At the rev-vdW-DF2 level, Al(CH$_{3}$O)Cl$_{2}$ on the Al-terminated (110) surface of Al$_{3}$Ta shows a shortest bond from adsorbate Al to surface Ta of 2.74 Å, a shortest bond from adsorbate Al to surface Al of 2.83 Å, a shortest bond from adsorbate O to surface Al of 1.88 Å, a shortest bond from adsorbate Cl to surface Al of 2.43 Å, a C-H bond length within the adsorbate of 1.10 Å and a Al-O bond length within the adsorbate of 1.85 Å.